Simulation summary

Within DFT (r2SCAN), NiAl (space group Pm-3m) (in shear on (110) along [001], other stresses relaxed) (remark: past the first instability in r2SCAN) is found to have a true shear stress (at 21% shear strain) of 18.3 GPa, a true shear stress (at 24.5% shear strain) of 18.7 GPa, a true shear stress (at 28% shear strain) of 18.4 GPa and a true shear stress (at 31.5% shear strain) of 17.6 GPa.

An O atom (in O3; bonded to O, and to C of the surface) of reacted O3 (turned into CH3O3 (with CH3 from the slab, on Si)) on α-cristobalite SiO2(101) with a surface Si–CH3 density of 4.9 nm⁻² (areal coverage of 0.61 per square nanometer) was studied in r2SCAN ΔSCF on r2SCAN+rVV10 geometries (remark: its lab check passed, but had no case like this; other products may be lower; less sure, as electrons probably drifted into a level that the hole pulls down), where its core-level O 1s binding energy (from the vacuum level of the adsorbate-free surface, calibrated to one measured line) equals 539.02 eV, its core-level O 1s binding-energy shift (relative to the substrate's own line) equals 2.20 eV and its final-state (screening) part of the O 1s shift (relative to the substrate's own line) equals -0.24 eV.

Within DFT-PBEsol, Pca2₁ HfO2 with 12.5% Ce on the cation sites (mechanically free, single SQS configuration Hf28Ce4O64, uniform polarization flip, spacer layers turn polar and polar layers turn into spacers) (remark: not checked against measurements) is found to have an energy of the reversed state relative to the start, with the dopants left in place of 5.6 meV per formula unit and a spontaneous polarization (half the charge switched along c) of 48.7 μC/cm².

Within transition-state theory on r2SCAN+rVV10, (cyclopentadienyl)tris(dimethylamido)hafnium adsorbed on Ru(0001), with a full layer of H in fcc hollows (1.01 nm² cell) (remark: not checked against measurements; a lower, reacted state exists; another reaction may be faster) is found to have a Arrhenius activation energy of molecular desorption (250 °C) of 0.95 eV, a log10 of the prefactor of molecular desorption in s⁻¹ (250 °C) of 19.2, a log10 of the rate constant of molecular desorption in s⁻¹ (150 °C) of 7.8, a log10 of the rate constant of molecular desorption in s⁻¹ (250 °C) of 10.0, a log10 of the rate constant of molecular desorption in s⁻¹ (350 °C) of 11.4 and a log10 of the rate constant of molecular desorption in s⁻¹ (450 °C) of 12.4.

Within HSE06 on r2SCAN+rVV10 geometries, polar o-HfO2 with 3.12% of the cations replaced by Ba and 1.56% of the O sites left vacant as compensation (+1% biaxial strain relative to the polar phase's (001) plane, lowest-energy orientation for this phase, one Hf31BaO63 SQS cell) (remark: not checked against measurements) is found to have a calculated band gap (counting any defect levels) of 5.58 eV.

Within HSE06 on r2SCAN geometries, an O atom (bonded to 2 In and 1 Ga; 2.78 Å from the defect) at an O vacancy (charge +2; the missing O was bonded to 2 In and 2 Ga; nearest metals In at 2.3 Å, Ga at 2.5 Å, In at 2.6 Å, Ga at 3.0 Å and Ga at 3.3 Å) in amorphous InGaZnO4 of low density (5.53 g/cm³) (remark: such values missed their lab check; a learned potential made the glass) is found to have a quadrupole coupling C_Q of ¹⁷O of 5.91 MHz.

Within HSE06 (partly with r2SCAN force constants) + T-matrix and Boltzmann transport, Cu on B's site in cubic BAs (space group F-43m) (charge -2, no free-carrier scattering) (remark: the same calculation in r2SCAN missed its lab check on dopants that give free carriers) is found to have a threshold defect concentration (lowering the lattice thermal conductivity at 300 K by 10%) of 4.1e+17 cm⁻³ and a threshold defect concentration (lowering the lattice thermal conductivity at 300 K by 50%) of 4.5e+18 cm⁻³.

the gas-phase dissociative electron attachment e⁻ + Fe(CO)4(OH2) → Fe(CO)3(OH2)⁻ (as loosely held pieces) + CO was studied in B2GP-PLYP-D3(BJ)//ωB97X-D3(BJ) (remark: not checked against measurements; the double hybrid and the other functionals disagree; a ground state's spin is unsure; spin-contaminated; an electronic state is unsure), where its thermochemical threshold energy at 0 K equals 2.85 eV.

monoclinic ZrO2 (space group P21/c) in which lanthanum substitutes for 6.25% of the cations, filling one by one consecutive cation layers normal to b of the polar phase, and 1.56% of the oxygen sites are left empty to compensate (unstrained Zr30La2O63 supercell) was studied in DFT (LDA), where its mean static permittivity (at fixed strain) equals 20.2, its lowest principal static permittivity (at fixed strain) equals 16.9, its middle principal static permittivity (at fixed strain) equals 21.2 and its highest principal static permittivity (at fixed strain) equals 22.7.

Within transition-state theory on optB88-vdW//r2SCAN+rVV10, the reaction NH2* + OctSH → C8H17S* + NH3 (OctSH = 1-octanethiol) on amorphous Si3N4 with 4.3 NH2 and 4.3 NH per nm² (2.33 nm² cell, gas at 10 Pa) (remark: not checked against measurements; its edge-sharing tetrahedra may be unusually reactive; one patch of a glass that a learned potential made; the slab has a lower form) is found to have a Arrhenius activation energy of desorption of the gaseous product (250 °C) of 0.44 eV and a log10 of the rate constant of desorption of the gaseous product in s⁻¹ (250 °C) of 10.5.

Within transition-state theory on HSE06-D3(BJ)//r2SCAN+rVV10, the reaction NH2* + H2S → SH* + NH3 (surface group's replacement) on AlN(10-10) slab whose top Al atoms each carry one NH2 and whose top N atoms each carry one H (slab area 0.93 nm² per cell) (remark: not checked against measurements) is found to have a log10 of the rate of crossing the barrier in s⁻¹ (from the gas at 1 Torr, per free site, 100 °C) of -7.3, a log10 of the rate of crossing the barrier in s⁻¹ (from the gas at 1 Torr, per free site, 200 °C) of -5.4, a log10 of the rate of crossing the barrier in s⁻¹ (from the gas at 1 Torr, per free site, 300 °C) of -4.2, a log10 of the rate of crossing the barrier in s⁻¹ (from the gas at 1 Torr, per free site, 400 °C) of -3.3, a log10 of the rate constant of crossing the barrier in s⁻¹ (from an intermediate, 100 °C) of -3.0 and a log10 of the rate constant of crossing the barrier in s⁻¹ (from an intermediate, 200 °C) of 0.2.

Within HSE06+rVV10 on r2SCAN+rVV10 geometries, one In atom on free-standing graphene with a six-atom hole (one ring) whose 6 rim atoms are replaced by O (remark: the same calculation in r2SCAN+rVV10 missed its lab check) is found to have a binding energy (at its deepest site, against the free atom, positive if bound) of 1.15 eV, an energy relative to the free atom (at the transition state for passing through) of -1.14 eV, an energy relative to an adatom on the pristine sheet (at its deepest site) of -0.21 eV and an energy relative to an adatom on the pristine sheet (at the transition state for passing through) of -0.20 eV.

Within LAK on r2SCAN geometries, an O atom (neighbours Zn at 1.90 Å (which has 4 O), Zn at 1.96 Å (4 O), Zn at 1.97 Å (3 O), In at 2.19 Å (6 O); H at 2.14 Å; 2.02 Å from the defect) at an O vacancy holding one H (charge -1; as H on metal; the missing O was bonded to 1 Ga and 2 Zn; nearest metals Zn at 1.6 Å, Ga at 1.6 Å, Zn at 2.2 Å, Zn at 2.6 Å and In at 3.3 Å) in a-InGaZnO (In:Ga:Zn = 2:1:1) (remark: such values missed their lab check; a learned potential made the glass; the structure isn't a minimum in HSE06; it may ionize in a larger cell; metals trap two of the electrons, and in HSE06 such forms are almost never as stable as charge +1) is found to have a quadrupole coupling C_Q of ¹⁷O of 2.64 MHz and a field-gradient asymmetry η of 0.69.

the gas-phase dissociative ionization e⁻ + SbMe2(NCO) → SbMe(NCO) + CH3⁺ + 2 e⁻ was studied in PBE0-D3(BJ)//ωB97X-D3(BJ) (remark: not checked against measurements), where its thermochemical threshold energy at 0 K equals 12.47 eV.

Within transition-state theory on optB88-vdW//r2SCAN+rVV10, the reaction Mo(CO)6 → Mo(CO)5* + CO* at a full inhibitor layer of trichloro(propyl)silane (bound by Si(nPr)Cl3 → SiC3H7* + 3 Cl*; 1.3 per nm²) on clean W(110) (1.48 nm² supercell, gas pressure 10 Pa) (remark: not checked against measurements; an unconfirmed saddle; the inhibitors move aside, over an unknown barrier; the product can fall back, so it assumes a further step that takes 1 s; with estimated vibrations) is found to have a log10 of the net rate per site in s⁻¹, ignoring competing reactions (150 °C) of 2.6, a log10 of the net rate per site in s⁻¹, ignoring competing reactions (250 °C) of 2.1 and a log10 of the net rate per site in s⁻¹, ignoring competing reactions (350 °C) of 1.8.

Within rev-vdW-DF2//r2SCAN+rVV10, H2S on the fully Si–H terminated Si(111) surface (molecular adsorbate, areal density 0.87 nm⁻²) (remark: not checked against measurements) is found to have an adsorption energy (negative if bound) of -0.13 eV.